Calculated properties

rev-vdW-DF2//r²SCAN+rVV10 gives the reaction [C6H6N]* + MoOF4 → F* + [C6H6N]MoOF3 at a full inhibitor layer of aniline (bound by aniline + OH* → C6H6N* + H2O; 4.5 per nm²), less one molecule per cell, on amorphous Al₂O₃ with 7.2 OH per 100 Å² of surface (1.11 nm² of surface per supercell) (remark: not checked against measurements; from a constrained structure, not a true saddle; one patch of a glass that a learned potential made; the slab has a lower form) a transition-state energy referenced to the reactants at infinite separation of 0.03 eV and a surface reaction barrier starting from the adsorbed state of 0.91 eV. optB88-vdW//r²SCAN+rVV10 gives the reaction [C5H7O2]* + Hf(NMe2)4 → NMe2* + [C5H7O2]Hf(NMe2)3* (Hf(NMe2)4 = tetrakis(dimethylamido)hafnium) at a full inhibitor layer of acetylacetone (enol) (bound by Hacac + OH* → C5H7O2* + H2O; 4.1 per nm²), less one molecule per cell, on native oxide of molybdenum, modeled as amorphous MoO₃ with 4.1 OH per nm² (1.46 nm² of surface per supercell) (remark: not checked against measurements; a product has no bond to the surface, and might desorb; one patch of a glass that a learned potential made; the inhibitor has turned some surface atoms into loose molecules, and may etch; the reference layer relaxed to a lower form) a reaction energy before product desorption, relative to the separated reactants of -1.58 eV. r²SCAN with spin–orbit coupling + Boltzmann transport with a constant mean free path gives La2Zn3Ge6 (Cmcm) (r2SCAN structure, axes c < a < b) (remark: the same calculation in r2SCAN missed its lab check; so anisotropic that a polycrystal's value can lie far from the mean) a Hall carrier density at 295 K from the absolute value of the average Hall coefficient of 0.593 ×10²² cm⁻³ and a Hall mobility at 295 K divided by the mean free path in nm of 2.47 cm²/(V s). PBEsol + Kubo-Greenwood gives the amorphous phase of Mo₈₀P₂₀ (liquid-quenched, without atomic vibrations) (remark: the same calculation in r2SCAN missed its lab check on glasses; a learned potential made the glass) a ρ_0 of 126 uOhm cm. r²SCAN on PBEsol geometries gives the ⟨a⟩-type edge dislocation on the prismatic plane of hafnium metal (P6₃/mmc) (b = (1/3)⟨11-20⟩, u = [0001], gliding on (11̄00), periodic array of dipoles, d_core–core = 24 Å) (remark: not checked against measurements) an E/L (core + elastic) of 0.975 eV/Å. DLPNO-CCSD(T)/CBS//B3LYP-D4 plus ωB97M-V/SMD solvation predicts that the aqueous cleavage of the Si-C bond of Si(OH)2F-CH2SiH3 (a cluster model of SiC or SiCO) by HF (3 further explicit waters, etchant at 1 mol/L, a second alternative to the lowest path found, associative path) (remark: this method missed its lab check) has a Gibbs free energy barrier at 25 °C (largest rise from the reactants or any preceding minimum) of 163.6 kJ mol⁻¹. ωB97M-V//r²SCAN+rVV10 predicts that the etch step (*O)Si(CH3)3 + HCl(g) → *OH + SiCl(CH3)3(g) (HCl breaking the last Si-O back bond) on α-cristobalite SiO₂(101) with 2.4 -OSi(CH3)3 nm⁻² and 2.4 OH nm⁻² (periodic surface cell, 1.63 nm² in area) (remark: r2SCAN+rVV10 missed its lab check on barriers) has an E(TS) − E(adsorbed state) of 1.78 eV, an energy of the TS referenced to the separated reactants of 1.33 eV and a backward barrier from the adsorbed product state of 1.74 eV. r²SCAN on r²SCAN+rVV10 geometries gives one Cl2 molecule in porous organosilica glass (SiCOH) with Me/Si = 2/3 (simulation cell: Si₂₇C₁₈O₄₅H₅₄) (closest guest–host pair Cl···H at 2.81 Å, in one cell's bottleneck centred 2.44 Å from the nearest atom of the glass without the guest) (remark: not checked against measurements; the glass is a bond-switching model; for the intact gas, which may also react with the glass) an E_TS − E_gas for permeation (TS: highest point of the easiest path through the glass, gas: free-gas reference state) of 0.03 eV and an energy barrier for diffusion along the easiest path through the glass (highest point minus lowest-energy site) of 0.24 eV. ωB97M-V//ωB97X-D3(BJ) predicts that the polar dissociation SnH₂Br + e⁻ → Br⁻ + SnH₂⁺ (weakly associated fragments) + e⁻ in the gas phase (remark: not checked against measurements) has a thermochemical threshold at 0 K of 6.74 eV. rev-vdW-DF2//r²SCAN+rVV10 predicts that the reaction N-H* + MoO2Cl2 → N-MoO2Cl* + HCl at a full inhibitor layer of benzoic acid (bound by PhCOOH + NH2* → C7H5O2* + NH3; 4.3 per nm²), less one molecule per cell, on amorphous Si3N4 with 4.3 NH2 and 4.3 NH per nm² (1.16 nm² cell) (remark: not checked against measurements; its edge-sharing tetrahedra may be unusually reactive; one patch of a glass that a learned potential made; the slab has a lower form) has a reaction energy before product desorption, relative to the separated reactants of 0.42 eV and a reaction energy from the separated reactants to the separated products of 0.25 eV. HSE06 on r²SCAN geometries gives an O atom (bonded to 2 In and 1 Ga at 1.83 to 2.11 Å) in a-InGaZnO₄ (low density, 5.24 g/cc) (non-defective cell, melt-quench realization 1) (remark: such values missed their lab check; a learned potential made the glass) a nuclear quadrupole coupling constant C_Q of ¹⁷O of 6.14 MHz. CCSD(T)//ωB97X-D3(BJ) predicts that the gas-phase dissociative electron attachment e⁻ + 1,4-C6H4F2 → C6H4F (SMILES Fc1cc[c]cc1) + F⁻ (parent molecule: 1,4-difluorobenzene) (remark: not checked against measurements) has a thermochemical threshold at 0 K of 2.05 eV. HISS predicts that a near-interface Ge DB (three Ge back bonds) with extra Cl in Al₂O₃/Ge(001) (depth 0.5 Å in the Ge, lower (001) face against Al₂O₃, interface 2) (remark: one site in one model; the site was built around H, so may be tight; a lower structure may be missing; not checked against measurements) has an energy change on passivation, with atoms exchanged with Cl₂ molecules and the Fermi level at the centre of the germanium band gap (negative if energy is released) of -1.35 eV and a passivation energy with HCl, releasing 1/2 H₂ (negative if exothermic, Fermi level at Ge midgap) of -0.33 eV. transition-state theory on optB88-vdW//r²SCAN+rVV10 predicts that MoCl5 adsorbed on a full inhibitor layer of pyridine (bound by pyridine → C5H4N* + ½ H2; 4.5 per nm²), less one molecule per cell, on clean TiN(100) (1.78 nm² supercell, gas pressure 10 Pa) (remark: not checked against measurements; with estimated vibrations) has a log10 of the equilibrium fractional coverage by the intact molecule at 400 °C, ignoring reactions of 0.0. r²SCAN gives an O atom (bonded to 3 In and 1 Ga; 2.52 Å from the defect) at interstitial H (charge -1; as H on metal; nearest metals Ga at 1.8 Å, In at 2.0 Å, Zn at 2.4 Å, In at 2.5 Å and Ga at 2.8 Å) in amorphous In-Ga-Zn oxide (In:Ga:Zn = 3:2:1) (remark: not checked against measurements; a learned potential made the glass; usually not the lowest form at this charge; includes a lasting rearrangement of the glass; without the cell's charged background, about 0.2 eV higher per unit of positive charge; with the core hole its sign may differ) an initial-state chemical shift of the O 1s binding energy from its mean in the defect-free film of 0.16 eV and an initial-state O 1s core-level shift (CLS) from the same atom's binding energy in the pristine structure of -0.04 eV. r²SCAN+rVV10 predicts that a free-standing Hf₀.₅Zr₀.₅O₂ slab (parent phase: monoclinic P21/c, orientation: (110), cation layers: 16) (Hf planes alternating with Zr planes, no capping or adsorbates) (remark: the same calculation in HSE06 missed its lab check; the k-mesh can miss a band edge) has a bulk-based ionization potential (IP) of the surface with higher E_vac of 6.24 eV and a bulk-referenced IP of the surface with the lower vacuum energy of 6.07 eV. HSE06-D3(BJ)//r²SCAN+rVV10 predicts that the etch step (*Si)2(*SiH)Si(NH2) + H2O(g) → (*Si)2(*SiH)Si(OH) + NH3(g) (H2O replacing NH2) on (2×1)-reconstructed Si(100) surface with one NH₂/H pair on every dimer and all NH₂ on the same side of the row (simulation box with 1.18 nm² in-plane area) (remark: r2SCAN+rVV10 missed its lab check on barriers) has an E_act (adsorbed reactants → TS) of 0.95 eV, a ΔE‡ measured from the separated reactants of 0.43 eV and a backward barrier from the surface-bound products of 0.98 eV. harmonic transition-state theory on RPBE//rev-vdW-DF2 predicts that surface decomposition of Al(CH₃)Br₂* to Al(CH₃)Br* + Br* on the Al termination of Al₃Ti(110) has a 200 °C forward rate constant, log10(k/s⁻¹) of 11.2, a 300 °C forward rate constant, log10(k/s⁻¹) of 11.4, a 400 °C forward rate constant, log10(k/s⁻¹) of 11.6, a log10 k_b (s⁻¹ per site, unit coverages) at 300 °C of 11.6 and a log10 of the reactive sticking coefficient at 300 °C of 0.0. ωB97M-V//ωB97X-D3(BJ) gives SiH(CH₃)₃ + N₂H₄ → Si(CH₃)₃(NHNH₂) + H₂ (gas-phase protonolysis) (remark: this method missed its lab check on activation energies) a singlet TS enthalpy relative to isolated reactants (T = 298 K) of 161.2 kJ mol⁻¹. r²SCAN+rVV10 with PBEsol's Born charges and ε∞ predicts that a perovskite SrTiO₃ supercell of 4 formula units with 1 Ti replaced by Al and another 1 by Ta (lowest arrangement found, stress-free, space group P4/m, pseudocubic axes a ≤ b ≤ c, single domain at 0 K and fixed strain) (remark: this method missed its lab check; omits the quantum motion that keeps real SrTiO3 non-polar) has a relative permittivity ε_r in the c direction from the D–E chord between ±1 MV/cm of 99.6, an induced polarization along c at 1 MV/cm of 8.73 μC/cm² and a stored energy density U under an electric field of 1 MV/cm along c of 3.43 J/cm³. ωB97M-V//r²SCAN+rVV10 predicts that ZnEt2 adsorbed on hydroxylated hexagonal La2O3(0001), with 10.0 OH per nm² (adsorbed without dissociation, 0.83/nm²) (remark: not checked against measurements; one of several forms of this termination; the surface is metastable, as it has a lower form) has an electronic adsorption energy ΔE_ads, exothermic negative of -1.26 eV. GGA-PBEsol predicts that Sc randomly substituted for Al in scandium trialuminide (Pm3̄m) (2.9 defects per 100 lattice sites, i.e. 4% of the Al sublattice) has a smallest nearest-neighbour separation between scandium atoms of 2.92 Å, a minimum interatomic distance r_min for Sc-Al pairs of 2.81 Å and a smallest nearest-neighbour separation between aluminum atoms of 2.83 Å. r²SCAN gives an extra Co atom in fluorosilicate glass (SiOF) with 7% F (average of the lowest-energy sites of the cells) (remark: not checked against measurements; the glass is a bond-switching model) an E(+2/+1) - E_VBM of 1.78 eV, an E(+1/0) - E_VBM of 4.33 eV and an acceptor ionization energy (0/-1) of 4.68 eV. ωB97M-V without VV10//ωB97X-D3(BJ) predicts that gaseous InH2Me (name: dihydrido(methyl)indium) has a dipole moment μ of 0.64 D. transition-state theory on optB88-vdW//r²SCAN+rVV10 gives tetrakis(dimethylamido)hafnium adsorbed on a full inhibitor layer of aniline (bound by aniline → C6H6N* + ½ H2; 2.6 per nm²), less one molecule per cell, on bare Mo(110) (1.54 nm² cell) (remark: not checked against measurements; with estimated vibrations) an Arrhenius activation energy E_a,des for desorption of the intact molecule, T = 250 °C of 1.03 eV, a log10[k_des,mol (s⁻¹)] at 150 °C of 6.7, a log10[k_des,mol (s⁻¹)] at 250 °C of 9.1 and a log10[k_des,mol (s⁻¹)] at 350 °C of 10.7. RPBE//rev-vdW-DF2 gives the reaction Rh(C2H4)2(Cp)* → Rh(C2H4)2* + (Cp)* on Rh(111) precovered with 12.7 H per nm² (slab area 1.57 × 10⁻¹⁴ cm² per cell) (remark: the clean surface's value is doubtful; DFT didn't follow the whole path; the saddle is mainly another motion than the bond's breaking) a transition-state destabilization relative to the clean surface, both energies referenced to the gas (positive = less stable) of 0.54 eV. PBE0-D3(BJ)//ωB97X-D3(BJ) predicts that the dissociative attachment of a free electron to SiH₃OO (gas phase, products SiH₃O⁻ and O) (parent molecule: silylperoxyl radical) (remark: not checked against measurements) has a thermochemical threshold at 0 K of -0.39 eV. r²SCAN on r²SCAN+rVV10 geometries predicts that a C atom (bonded to O and Ni; one of 2 alike) of intact adsorbed Ni(CO)4 on bare NiAl(110) (coverage 1.08 per nm²) (remark: partly dissociated, with a bond stretched by over 18%; at best metastable, as a reacted form is lower) has an atoms-in-molecules (AIM) charge on C in the ground state of 0.98 e, a QTAIM charge of C in the presence of the core hole, including the hole's charge of 0.33 e and an adsorbate Bader electron gain in the core-hole state (overstates charge transfer) of 0.95. harmonic transition-state theory on RPBE//rev-vdW-DF2 gives the reaction IrCl2* + H* → IrCl* + HCl* on Si-terminated IrSi(011) (axes b < a < c) a log10 of the site-normalized forward rate constant in s⁻¹ at unit coverages, 200 °C of 6.0, a log10 of the site-normalized forward rate constant in s⁻¹ at unit coverages, 300 °C of 7.3, a log10 of the site-normalized forward rate constant in s⁻¹ at unit coverages, 400 °C of 8.2 and a log10 k_b (s⁻¹ per site, unit coverages) at 300 °C of 12.0. LC-ωPBE-D3(BJ)/SMD//B3LYP-D4 predicts that the reaction of OH⁻ with the cyclic SiF₂O(SiH₂O) cluster in water (strained SiO₂ model, breaking the Si–O bond of SiF₂-O) (1 M etchant, 3 more waters treated explicitly, associative channel) (remark: this method missed its lab check; rough, as its top isn't a saddle) has a Gibbs free energy barrier at 25 °C (largest rise from the reactants or any preceding minimum) of 38.5 kJ mol⁻¹ and a decadic logarithm of the Eyring–Polanyi rate per bond in s⁻¹ at 25 °C with etchant at 1 mol dm⁻³ of 6.0. r²SCAN predicts that an In atom (neighbours O at 2.08, 2.12, 2.18 and 2.27 Å; nearest metal Zn at 2.93 Å; 2.02 Å from the defect) with the most spin in its sphere at an O vacancy (charge +1; the missing O was bonded to 1 In and 2 Zn; nearest metals Zn at 1.9 Å, In at 2.0 Å, Zn at 2.9 Å, Zn at 3.3 Å and Zn at 3.4 Å) in a-InZnO (In:Zn = 1:2) (remark: a learned potential made the glass; it may ionize in a larger cell; this form is never the stable one in HSE06) has a s-like net spin within the atom's PAW radius of 0.080 electrons, a p spin population ρ_p inside the atom's PAW sphere of 0.046 electrons and a d-projected spin population within the atomic PAW sphere of 0.011 electrons. ωB97M-V/SMD//B3LYP-D4 predicts that the aqueous cleavage of the B-O bond of B(OH)2-OSi(OH)3 (a cluster model of borosilicate glass) by water (helped by H2PO4⁻) (1 M etchant, 3 more waters treated explicitly, associative channel) (remark: this method missed its lab check) has a Gibbs free energy barrier at 25 °C (largest rise from the reactants or any preceding minimum) of 32.1 kJ mol⁻¹, a decadic logarithm of the Eyring–Polanyi rate per bond in s⁻¹ at 25 °C with etchant at 1 mol dm⁻³ of 7.2 and a per-bond log_10(k_TST/L mol⁻¹ s⁻¹) at 25 °C in the dilute limit of 7.2.